Simulation summary

crystal  space group  case  theory  remark  result
reaction [Fe(C$_2$HO$_4$)(H$_2$O)$_5$]²⁺ ⇌ [Fe(C$_2$O$_4$)(H$_2$O)$_4$]⁺ + H$_2$O + H⁺ in aqueous solution  -  ligand, in any protonation state: oxalate  PBE0-D3(BJ)/SMD//B3LYP-D4 with no outer waters and a literature proton hydration energy  the same calculation in ωB97M-V/SMD missed its lab check; the method's mean absolute error on like measurements is 4.1 log units  pKa at 25 °C -9.5
thermal atomic layer deposition of CoSi on the Co/Si-terminated (100) surface of CoSi by sequential exposure to Co(acac)3, SiCl$_4$ and H$_2$  -  doses: 10 Pa for 2 s then 100 Pa for 10 s then 100 Pa for 10 s, with 5 s purges, acac: acetylacetonate  a mean-field microkinetic model on r²SCAN+rVV10//rev-vdW-DF2 (worse than guessing on published processes)  this model missed its lab check; the model has no sink for the precursor's carbon, so any that stays limits growth; some by-products' volatility is assumed; the slab's lower magnetic state isn't used; no growth of CoSi; that may be false, as this functional puts deposition too far uphill  net Co growth per cycle (300 °C) 0.031 atoms/nm²; net Si growth per cycle (300 °C) 0.062 atoms/nm²
NiAl (CsCl prototype), Σ5 (210)[001] symmetric tilt GB, S on Al site  -  one solute atom per 0.73 nm²  r2SCAN  not checked against measurements; the host has moments that may be an artifact  Rice-Wang change in the work of separation per solute atom (negative if embrittling) (solute at its most stable site on either fracture surface) -2.05 eV; change in the work of separation per area (solute at its most stable site on either fracture surface) -0.45 J/m²; free-surface segregation energy from a substitutional site in bulk NiAl (negative if bound) (solute at its most stable site on either fracture surface) -3.95 eV
free-standing β-Ga$_2$O$_3$ (001) slab (C2/m phase) with 6 cation layers  -  indexed on a 12.2 × 3.0 × 5.8 Å cell, bare  r²SCAN+rVV10  not checked against measurements  spacing between cation layers 1 and 2 (counted from the surface, mean of both faces) 2.754 Å; spacing between cation layers 2 and 3 (counted from the surface, mean of both faces) 2.990 Å; spacing between cation layers 3 and 4 (counted from the surface, mean of both faces) 2.708 Å
C(ads) on the Pd (100) facet  -  1.6 C atoms/nm², most stable site  RPBE on rescaled rev-vdW-DF2 geometries  the same calculation in rev-vdW-DF2 missed its lab check on pure metals  adsorption energy (C taken from gaseous CH4 minus 2 H2, negative if exothermic) 1.17 eV
bare TiN(100) surface  -  C atom (bonded to 3 H and C) of intact adsorbed BuSH, coverage 0.86 per nm²  r²SCAN+rVV10  -  shortest bond length C-H 1.09 Å; longest bond length C-H 1.10 Å; bond length C-C 1.52 Å; height above the adsorbate-free surface's top heavy atom 3.4 Å
H_i in a-In-Ga-Zn-O (In:Ga:Zn = 1:1:2)  -  mean over O sites bonded to 1 In + 2 Ga  r2SCAN  a learned potential made the glass; not checked against measurements  energy relative to the average O site (charge +1) 0.16 eV
amorphous SiCN:H with a hydrogen content of 21 at.% (simulation cell Si$_{46}$N$_{32}$C$_{26}$H$_{28}$)  -  reaction Si-C + H2O → Si-OH + H-C of one molecule with one Si-C bond, at one 1.92 Å bond picked as typical, with the attacked Si bonded to 1 H, 1 N and 2 C, and the leaving C to 4 Si at angles of 97°, 111° and 119° to the bond  PBE0-D3(BJ) on r²SCAN+rVV10 geometries  not checked against measurements; the glass is a bond-switching model; this glass's gap and easiest reactions may be those of defects  energy of the molecule beside the bond before it reacts (relative to the free gas and the empty glass) -0.52 eV
CaTiO$_3$ in the perovskite structure with 2 La and 2 Ga substituting for Ca and Ti, respectively, per 8 f.u.  -  one quasi-random cell, stress-free, space group Pm, pseudocubic axes a ≤ b ≤ c  r²SCAN+rVV10  not checked against measurements; the perovskite cell's tilts and polarity may come from its cation order  mean bond angle at the anions that join octahedra 155.8 degrees; largest deviation of a cell angle from 90° 0.5 degrees
wurtzite GaN  P63mc  vacancy of Ga next to a vacancy of N, charge +3, spin 3/2, about Cs symmetry, nucleus: Ga with 4 N at 1.93 to 1.94 Å, 1.93 Å from the atom with the most spin  HSE06  a state with opposed spins is lower; the ground state is unsure; the isotropic part lacks core polarization  isotropic ⁶⁹Ga hyperfine coupling a -38.4 MHz; axial ⁶⁹Ga hyperfine coupling b (A∥ = a + 2b) -0.39 MHz
the aqueous cleavage of the B-F bond of [B(OH)2F-F]⁻ by OH⁻  -  3 further explicit waters, etchant at 1 mol/L, dissociative path  PBE0-D3(BJ)/SMD//B3LYP-D4  this method missed its lab check; the change with temperature is unreliable; continuum solvation is poor at so high a charge  log10 of the Eyring rate per bond in s⁻¹ (80 °C, 1 mol/L of etchant) 0.1
a single Mo adatom on Nb(110)  -  -  r²SCAN+rVV10  -  distance to the nearest Nb atom (at its lowest site) 2.40 Å; height above the clean surface's outermost atom (at its lowest site) 1.63 Å; Bader charge (at its lowest site) -0.50 e; magnitude of its Hirshfeld spin moment (at its lowest site) 0.00 μB
one Hf atom on free-standing monolayer 1H-MoS2 with two neighbouring S vacancies in the upper face  -  -  rev-vdW-DF2 on r²SCAN+rVV10 geometries  not checked against measurements; from below, a trap on the path costs more to leave; leaving the opening costs more  barrier to pass through the sheet from where it lands (from above) 3.87 eV; barrier to pass through the sheet from where it lands (from below) 1.10 eV
isolated slab with 6 metal-atom layers built from bulk P21/c Hf$_{0.5}$Zr$_{0.5}$O$_2$ in the (001) orientation  -  Hf and Zr in alternate planes, with 1 HCl taken up on each face per 27 Å² cell  r²SCAN+rVV10  not checked against measurements; sensitive to the arrangement of H  effective coordination number in cation layer 1 (counted from the face with the higher vacuum level) 5.5; effective coordination number in cation layer 2 (counted from the face with the higher vacuum level) 6.7; effective coordination number in cation layer 3 (counted from the face with the higher vacuum level) 6.7; effective coordination number in cation layer 4 (counted from the face with the higher vacuum level) 6.7; effective coordination number in cation layer 5 (counted from the face with the higher vacuum level) 6.7; effective coordination number in cation layer 6 (counted from the face with the higher vacuum level) 5.5
gaseous IrOBr  -  name: bromooxoiridium  CCSD(T)//ωB97X-D3(BJ)  not checked against measurements; spin-contaminated  vertical ionization energy 9.86 eV; adiabatic ionization energy 9.86 eV; vertical electron affinity 2.35 eV
gaseous TaMe5⁺  -  doublet, rearranged, cation of: pentamethyltantalum  ωB97X-D3(BJ)  -  zero-point energy 4.693 eV
Ni2Si  Pnma  interstitial C, most stable site, C next to 2 Si and 4 Ni, C taken from diamond  PBEsol on rescaled r²SCAN geometries  not checked against measurements  solution energy (without zero-point energy) 2.80 eV
free pair of neutral niobium and thallium atoms  -  lowest electronic state found, spin-unrestricted  scalar-relativistic r²SCAN  spin-contaminated, so the true ground state's may differ  net number of unpaired spins (0.35 Å apart) 0.00; net number of unpaired spins (0.45 Å apart) 2; net number of unpaired spins (0.5 Å apart) 2; net number of unpaired spins (1.2 Å apart) 2
Si vacancy near the SiO$_2$-covered polar faces of 4H-SiC  -  0.7 Å into the 4H-SiC from interface 1, the Si face, (0001), of 4H-SiC against SiO2, at a site bonded to 3 C + 1 O  TASK  one site in one model; the defect moves or rebonds away from this site; includes a wider rearrangement of the stack; its rebonding leaves an atom further out short of a bond; not converged with the cell's size; a broken-symmetry spin state; the same calculation in HSE06 missed its lab check  effective correlation energy U (charge -1) 0.26 eV
rock salt MgO  -  $\mathrm{Hg_{Mg}}$, in its lowest form at each charge  HSE06  the supercell may bias an open shell's anisotropy; not checked against measurements  transition level above the valence band top at a hydrostatic volume change of -1.5% (+1/0) 1.025 eV; transition level above the valence band top at a hydrostatic volume change of +1.5% (+1/0) 0.983 eV; transition level above the valence band top at -2% biaxial strain in the (001) plane in the most favourable orientation (+1/0) 1.141 eV; transition level above the valence band top at +2% biaxial strain in the (001) plane in the most favourable orientation (+1/0) 1.009 eV; transition level above the valence band top at -1% strain under uniaxial stress along [110] in the most favourable orientation (+1/0) 1.015 eV; transition level above the valence band top at +1% strain under uniaxial stress along [110] in the most favourable orientation (+1/0) 0.967 eV
a-Si$_3$N$_4$ surface at coverages of 4.3 nm⁻² for NH$_2$ and 4.3 nm⁻² for NH  -  C atom (bonded to 3 H and Al; one of 2 alike) of intact adsorbed AlMe2Cl, coverage 0.86 per nm²  PBEsol ΔSCF on r²SCAN+rVV10 geometries  its lab check passed, but had no case like this; one small patch, and a learned potential made the glass; the surface is metastable, as it has a lower form  core-level C 1s binding energy (from the vacuum level of the adsorbate-free surface, calibrated to one measured line) 287.15 eV
amorphous Al$_2$O$_3$ surface with an OH density of 7.2 nm⁻²  -  reaction O-H* + Hf(MeCp)2Me(OMe) → O-Hf(MeCp)2Me* + MeOH (Hf(MeCp)2Me(OMe) = methoxo(methyl)bis(methylcyclopentadienyl)hafnium), 2.22 nm² cell  r²SCAN+rVV10  one patch of a glass that a learned potential made; the slab has a lower form  length of the new Hf-O bond in the product 1.92 Å
an isolated pair of neutral Na and Lu atoms  -  lowest electronic state found, head-on collision, by centre-of-mass energy  scalar-relativistic LDA  not checked against measurements  distance of closest approach (at 1 eV) 2.259 Å; distance of closest approach (at 3 eV) 1.921 Å; distance of closest approach (at 10 eV) 1.566 Å; distance of closest approach (at 30 eV) 1.273 Å; distance of closest approach (at 100 eV) 0.969 Å; distance of closest approach (at 300 eV) 0.729 Å
aqueous conversion of [PbCl(H2O)3]⁺ (distorted seesaw, singlet) to [PbCl(H2O)2]⁺ (trigonal pyramidal, singlet)  -  balanced by liquid water  ωB97M-V/SMD//B3LYP-D4 with no outer waters  not checked against measurements  standard Gibbs energy change at 25 °C -1.5 kJ/mol
amorphous InGaZnO$_4$ quenched at 3 K/ps  -  In atom (bonded to 5 O at 2.06 to 2.23 Å), defect-free, quenched sample 2  HSE06 on r²SCAN geometries  such values missed their lab check, which had only other elements; a learned potential made the glass; the sign means little, as η is near 1  quadrupole coupling C_Q of ¹¹⁵In 250 MHz
coherently strained Pd on Ir(111)  -  1 monolayer  r²SCAN+rVV10  -  work function 5.06 eV; shortest distance from the first layer to substrate Ir 2.75 Å; Bader charge per atom of the first layer -0.04 e; magnitude of the top layer's Hirshfeld spin moment per atom 0.00 μB; top layer's d-band centre relative to the Fermi level -2.28 eV
reaction Al(Me-amd)(CH3)* → Al(CH3)* + Me-amd* on Al-terminated θ-CuAl2(001)  -  Me-amd: N,N'-dimethylacetamidinate  harmonic transition-state theory on optB88-vdW//rev-vdW-DF2  the same calculation in rev-vdW-DF2 missed its lab check on barriers  log10 of the forward rate constant in s⁻¹ (200 °C) 7.3; log10 of the forward rate constant in s⁻¹ (300 °C) 8.5; log10 of the forward rate constant in s⁻¹ (400 °C) 9.4; log10 of the backward rate constant in s⁻¹ (300 °C, per site at unit coverages) 9.9
CaF2(111)  -  reaction Ca(CH3)* + F* → Ca vacancy + CaF(CH3)(g) at a top Ca atom (originally bonded to 7 F), 1.52 nm² cell  r²SCAN+rVV10  not checked against measurements  desorption energy of the etch product 6.12 eV
elementary step BH$_2$Cl* + * → BH$_2$* + Cl* on Mo(110)  -  -  harmonic transition-state theory on rev-vdW-DF2  this method missed its lab check on barriers; the saddle has no imaginary mode on a rigid slab  log10 of the forward rate constant in s⁻¹ (200 °C) 11.5; log10 of the forward rate constant in s⁻¹ (300 °C) 11.8; log10 of the forward rate constant in s⁻¹ (400 °C) 12.0; log10 of the backward rate constant in s⁻¹ (300 °C, per site at unit coverages) 3.0; log10 of the reaction probability per collision from the gas (300 °C) 0.0
HfSiO4  I41/amd  S on O's site  G₀W₀@r²SCAN + r²SCAN relaxation energies  a charge may not be stable; the host's gap may be too narrow; not converged with the cell's size; not checked against measurements  transition level above valence band (+2/+1) 2.15 eV
Ti(N(CH3)2)2Cl2 adsorbed on Si-terminated C54-TiSi2(111) precovered with 17.6 Si per nm²  -  1.36 nm² cell  rev-vdW-DF2  this method missed its lab check on clean surfaces; the surface itself rearranges; the layer rearranges into a lower form than its reference; the layer has a lower arrangement that the search missed; the search may have missed a lower arrangement of the layer; it binds differently on the clean surface  change in adsorption energy from the clean surface (positive if weaker) 0.94 eV
amorphous In-Ga-Zn oxide (In:Ga:Zn = 1:4:1)  -  Ga atom (bonded to 5 O; 3.34 Å from the defect) at an O vacancy holding one H (charge +1; as H on metal; the missing O was bonded to 1 In and 2 Ga; nearest metals Ga at 1.9 Å, In at 2.5 Å, Ga at 2.9 Å, Ga at 2.9 Å and Ga at 3.3 Å)  HSE06 on r²SCAN geometries  such values missed their lab check; a learned potential made the glass  quadrupole coupling C_Q of ⁷¹Ga -23.9 MHz